Simulation summary

r2SCAN meta-GGA gives Au2SnSb (gold tin antimonide) (Pmn2_1) a spin polarisation of the current, negative for the minority spin of 0.00 %, a lowest plasma frequency of any direction of 3.35 eV, a highest plasma frequency of any direction of 4.94 eV, a resistivity times mean free path of 21.3 10⁻¹⁶ Ω m², a resistivity times mean free path, along the best axis of 15.0 10⁻¹⁶ Ω m² and a resistivity times mean free path, along the worst axis of 30.9 10⁻¹⁶ Ω m².
Boltzmann equation in r2SCAN gives VOF3 (I4_1/a) (temperature: 300) a mean lattice thermal conductivity in r2SCAN at 300 K of 0.88 W/(m K), a lattice thermal conductivity in its worst direction at 300 K by the Boltzmann equation in r2SCAN of 0.51 W/(m K), a ratio of the best direction's lattice thermal conductivity to the worst's at 300 K by the Boltzmann equation in r2SCAN of 2.12, a mean width of the phonons, as a share of their frequency, at 300 K by the Boltzmann equation in r2SCAN of 4.80 % and a share of the lattice thermal conductivity that is tunnelling between modes at 300 K by the Boltzmann equation in r2SCAN of 46.00 %.
r2SCAN meta-GGA gives intermetallic PdAl2 (Fm-3m) (spin-orbit: if heavy) a logarithmic mean energy of the phonons that couple in r2SCAN, with any correction for spin-orbit coupling of 17.8 meV, a London penetration depth without defects in r2SCAN, with any correction for spin-orbit coupling of 27 nm, a coherence length without defects in r2SCAN, with any correction for spin-orbit coupling of 2788 nm and a product of λ and the phonons' mean square energy in r2SCAN, with any correction for spin-orbit coupling of 239 meV².
r2SCAN meta-GGA gives FeAl2Si2 (iron aluminum silicide) (C2/m) a density of 3.96 g/cm³, an energy above competing phases of 128 meV/atom, a cohesive energy of 4.30 eV/atom and a states at Fermi level of 0.27 per eV per atom.
r2SCAN meta-GGA predicts that V2MnCo2NiSb3 (Imm2) has a shear modulus of 65 GPa and a Young's modulus of 167 GPa.
DD-r2SCANH with spin-orbit coupling predicts that W2TeS3 (R3m) has an excess of the least direct gap over the band gap by DD-r2SCANH of 0.28 eV.
r2SCAN meta-GGA gives the (1 1 0) facet of GaO (gallium oxide) (Pnnm) a surface energy of 0.94 J/m².
r2SCAN meta-GGA predicts that ZnScGaS4 (I-4) has a mean linear thermal expansion at 300 K in the full quasi-harmonic approximation by r2SCAN of 5.4 10⁻⁶/K and a share of the positive part of the expansion at 300 K that modes with a negative Grüneisen parameter cancel, by r2SCAN of 26 %.